Calculated properties

We ran DFT-LDA on the (101̄1) AuCu₄ surface [R3̄m, #166] (slab thickness = 9.2 Å) and found that its E_vac − E_F is 5.12 eV.
When the (0 0 1) orthorhombic ZrRuP surface (slab thickness = 3.6 Å) is calculated with r²SCAN+rVV10, the E_vac − E_F is 3.32 eV.
We ran DFT-LDA on the (0 1 0) orthorhombic FeB₄ surface (slab thickness = 7.9 Å) (remark: doubtful) and found that its E_vac − E_F is 5.96 eV.
When the (10-10) surface of NaHg2 [P6/mmm] (4.5 Å film) is calculated with r2SCAN meta-GGA, the E_vac − E_F is 3.33 eV.
We ran PW91 on a (001) slab of WSi₂ (thickness ~12 Å, Ge replacing the outermost Si atoms) and found that its E_vac − E_F is 4.55 eV.
We ran r2SCAN meta-GGA on the (112̄0) Ti₂Co₃Al₃ surface [R3m, #160] (slab thickness = 5.5 Å) (remark: doubtful) and found that its E_vac − E_F is 3.92 eV.
When the (11-20) surface of CoPtNi [P3m1] (3.9 Å film) is calculated with DFT (PBEsol), the E_vac − E_F is 4.94 eV.
We ran DFT (PBEsol) on the (1 1 0) Fe₂Co₃Ga surface [P4/mmm, #123] (slab thickness = 8.0 Å) and found that its E_vac − E_F is 4.90 eV.